DFT results

Within r2SCAN, Pb solute at the Σ9(221)[1-10] STGB in fcc Cu (one solute atom per 0.77 nm²) (remark: not checked against measurements) is found to have an E<sub>seg</sub>^FS (substitutional site in bulk Cu → most stable site on either fracture surface, negative = bound) of -2.58 eV.